Calculated properties

Task: estimate the rev-vdW-DF2 result for an ordered monolayer of the amine C12H27N (R-NH2 → RNH2*, R = dodecyl) on unmodified TiC (100) surface (grafting density 3.57 molecules/nm², 1 per simulation cell) (remark: this kind of calculation missed its lab check; such tilts were far too large).
Answer: θ_tilt of the chains (vs surface normal) 54 °

Task: estimate the rev-vdW-DF2 result for an ordered monolayer of the amine C10H6F17N (R-NH2 → RNH2*, R = 1H,1H,2H,2H-perfluorodecyl) on bare Ru(0001) surface (grafting density 2.65 molecules/nm², 1 per simulation cell) (remark: this kind of calculation missed its lab check; such tilts were far too large).
Answer: θ_tilt of the chains (vs surface normal) 50 °

Q: What does rev-vdW-DF2 give for an ordered monolayer of the thiol C6H5F9S (R-SH → RS* + ½ H2, R = 1H,1H,2H,2H-perfluorohexyl) on bare Rh(111) surface (grafting density 2.68 molecules/nm², 1 per simulation cell) (remark: this kind of calculation missed its lab check; such tilts were far too large)?
A: The θ_tilt of the chains (vs surface normal) is 52 °.

Q: What does rev-vdW-DF2 give for an ordered monolayer of the thiol C6HF5S (R-SH → RS* + ½ H2, R = pentafluorophenyl) on bare Mo(110) surface (grafting density 2.86 molecules/nm², 1 per simulation cell) (remark: this kind of calculation missed its lab check; such tilts were far too large; a packing with broken molecules is lower, so the layer may not last)?
A: The θ_tilt of the chains (vs surface normal) is 36 °.

Task: estimate the rev-vdW-DF2 result for an ordered monolayer of the carboxylic acid C12H24O2 (R-COOH → RCOO* + ½ H2, R = undecyl) on bare Ag(111) surface (grafting density 4.63 molecules/nm², 1 per simulation cell) (remark: this kind of calculation missed its lab check; such tilts were far too large).
Answer: θ_tilt of the chains (vs surface normal) 37 °